Calculated properties

At the PBEsol level, a single Fe adatom at a close-packed step of Nb(110) (remark: the adatom is metastable, as it's lower once it enters or rearranges the surface) shows a distance to the nearest Nb atom (at the step's foot) of 2.32 Å, a Bader charge (at the step's foot) of -0.54 e and a magnitude of its Hirshfeld spin moment (at the step's foot) of 2.01 μB.